Calculated properties

Within GGA-PBEsol, an As_S center in Ni₃MnS₄ in P-43m (on 1 of 16 sublattice sites) is found to have a density of states within about 0.4 eV of the Fermi level of 0.608 states/eV per atom.
Within OFR2, U3O8 in P-31m is found to have a net moment of 0.2 μB per atom.
A Cᵢ⁰ center in Mo₂V₃ZrN₆ in P3m1 (48 atoms/cell) was studied in r²SCAN, where its largest shift of a host atom equals 0.225 Å.
Mo₄BiY₃N₁₂ in C2 was studied in WC (remark: doubtful: it includes the strain energy of another functional's geometry), where its energy of mixing from YMoN3 and BiMoN3 in the C2/c structure equals 7.495 meV/atom.